Simulation summary

At the DFT (PBEsol) level, Li2PbGeSe4 in No. 82 shows a length of lattice vector a of 6.018 angstrom, a length of lattice vector c of 12.01 angstrom, a ρ of 4.653 g/cc and a mean NN distance of 2.496 angstrom.
According to PBE+U, FeZnSi2O6 in No. 15 has a length of lattice vector a of 9.875 angstrom, a unit-cell parameter b of 9.420 angstrom, a length of lattice vector c of 5.399 angstrom and a lattice angle β of the conventional cell of 111.0 degrees.
At the DFT (PBE) level, TmFe4Zn8 in No. 42 shows a length of lattice vector a of 5.049 angstrom, a unit-cell parameter b of 12.26 angstrom and a length of lattice vector c of 12.32 angstrom.
According to DFT (r2SCAN), K6Si2O7 in No. 14 (+1.5% equibiaxial strain in (100)) has a length of lattice vector a of 6.424 angstrom, a unit-cell parameter b of 9.002 angstrom, a length of lattice vector c of 11.04 angstrom, a ρ of 2.578 g/cc, a mean NN distance of 2.059 angstrom and a minimum first-shell coordination distance d_min of O of 1.630 angstrom.